Crystal, Space group, Theory, Result
rhombohedral Ca3LaAl8, R3m, r²SCAN, "ε″ (interband, 3 eV) 13; ε″ (interband, 5 eV) 5.4"
orthorhombic Cr3Mn, Immm, r²SCAN, "ε″ (interband, 0.5 eV) 46; ε″ (interband, 0.75 eV) 31; ε″ (interband, 1 eV) 22; ε″ (interband, 1.25 eV) 16; ε″ (interband, 1.5 eV) 19; ε″ (interband, 2 eV) 14"
Ca2RhB10, Pbam, r²SCAN, "ε″ (interband, 0.5 eV) 12; ε″ (interband, 0.75 eV) 11; ε″ (interband, 1 eV) 9.4; ε″ (interband, 1.25 eV) 8.7; ε″ (interband, 1.5 eV) 7.2; ε″ (interband, 2 eV) 12"
cubic Li2AgPb, F-43m, r²SCAN, "ε″ (interband, 0.5 eV) 17; ε″ (interband, 0.75 eV) 11; ε″ (interband, 1 eV) 18; ε″ (interband, 1.25 eV) 7.3; ε″ (interband, 1.5 eV) 3.7; ε″ (interband, 2 eV) 1.5"
rhombohedral Ti2CSb, R-3m, r²SCAN, "ε″ (interband, 0.5 eV) 61; ε″ (interband, 0.75 eV) 39; ε″ (interband, 1 eV) 18; ε″ (interband, 1.25 eV) 20; ε″ (interband, 1.5 eV) 22; ε″ (interband, 2 eV) 19"
hexagonal YCuSi, P63/mmc, r²SCAN, "ε″ (interband, 0.5 eV) 7.5; ε″ (interband, 0.75 eV) 8.5; ε″ (interband, 1 eV) 65; ε″ (interband, 1.25 eV) 40; ε″ (interband, 1.5 eV) 27; ε″ (interband, 2 eV) 11"
orthorhombic Mg3ZrRh2, Amm2, r²SCAN, "ε″ (interband, 3 eV) 16; ε″ (interband, 5 eV) 7.8"
Sc2ReSi2, P4/mbm, r²SCAN, "ε″ (interband, 0.5 eV) 26; ε″ (interband, 0.75 eV) 21; ε″ (interband, 1 eV) 30; ε″ (interband, 1.25 eV) 27; ε″ (interband, 1.5 eV) 24; ε″ (interband, 2 eV) 16"